With optB88-vdW, we obtain for the (10-11) surface of RhCo4 [R-3m, no. 166] (6.6 Å thick) a density of electronic states g(E) within roughly 0.2 eV on either side of the Fermi level of 1.373 states/eV per atom, a spin polarization near EF of -53.50 % and a maximum atom-resolved spin moment of 1.937 μB.
With DFT-PBEsol, we obtain for Ti2Rh [I4/mmm, no. 139] a density of electronic states g(E) within roughly 0.2 eV on either side of the Fermi level of 0.480 states/eV per atom and an avg. Fermi velocity vF of 4.055 10⁵ m/s.